tetragonal Mg4Zn3O7 (magnesium zinc oxide) [I4/mmm, #139] by DFT-LDA (remark: doubtful: it includes the strain energy of another functional's geometry) -> formation energy -2.52 eV/atom